Calculated properties

Within LDA, Li3Sb in P4/mmm is found to have a D(E) averaged from about 0.2 eV below to about 0.2 eV above EF of 0.440 states/eV per atom and a Fermi velocity averaged over the Fermi surface of 5.760 10⁵ m/s. Bi3As5 in R3m was studied in PBEsol (remark: doubtful: differences from other cells or methods may come from unequal k-meshes, smearings or other settings), where its Hill-averaged shear modulus GH equals 24.40 GPa, its E_VRH equals 62.82 GPa, its elastic stiffness coefficient c11 equals 105.8 GPa, its elastic stiffness coefficient c12 equals 35.36 GPa, its elastic stiffness coefficient c13 equals 34.42 GPa and its elastic stiffness coefficient c33 equals 51.56 GPa.